Computed values

bare TiN(100), reaction Mo(CO)6 → Mo(CO)5* + CO* at a full inhibitor layer of methanesulfonic acid (bound by MeSO3H → CH3SO3* + ½ H2; 5.6 per nm²), less one molecule per cell,, 1.78 nm² cell, gas at 10 Pa / transition-state theory on rev-vdW-DF2//r2SCAN+rVV10 (remark: not checked against measurements; a surface atom is drawn up, over an unknown barrier; from a constrained structure, not a true saddle; its electronic state is in doubt; with estimated vibrations) / log10 of the surface reaction rate constant relative to the adsorbed state, k in s⁻¹, T = 250 °C: -32.7